We ran EV93 on hexagonal Al3N2As (P63mc) and found that its density of states within about 0.4 eV of the Fermi energy is 0.096 states/eV per atom. When Fe substituting for Ru in RuSn2 (I4/mcm) (25% Fe) is calculated with WC, the density of states within about 0.4 eV of the Fermi energy is 0.676 states/eV per atom, the spin polarization near the Fermi level is -19.84 %, the M_tot per cell is 2.222 μB and the largest on-site spin moment is 2.055 μB. We ran r²SCAN on a Co substitutional on Mo in Cr3Si-type Mo3Al (16.7% Co substitution) and found that its density of states within about 0.4 eV of the Fermi energy is 0.580 states/eV per atom, its spin polarization near the Fermi level is 3.16 %, its M_tot per cell is 1.562 μB and its largest on-site spin moment is 1.488 μB. We ran GGA-PBEsol on rhombohedral La3P2 (R-3m) and found that its density of states within about 0.4 eV of the Fermi energy is 0.930 states/eV per atom. When a neutral vacancy on the Ga sublattice in tetragonal NbPt6Ga (P4/mmm) (32-atom host supercell) is calculated with GGA-PBEsol, the density of states within about 0.4 eV of the Fermi energy is 0.488 states/eV per atom. When monoclinic ZrNbV4Ir2 (Pm) is calculated with AM05, the density of states within about 0.4 eV of the Fermi energy is 0.871 states/eV per atom. When tetragonal Co5Al4Ge (P4/mmm) is calculated with GGA-PBEsol, the density of states within about 0.4 eV of the Fermi energy is 0.526 states/eV per atom, the spin polarization near the Fermi level is 13.22 % and the largest on-site spin moment is 0.559 μB. We ran GGA-PBEsol on an Ag substitutional on Ti in C15 TiCr2 (on 1 of 8 sublattice sites) and found that its density of states within about 0.4 eV of the Fermi energy is 0.887 states/eV per atom.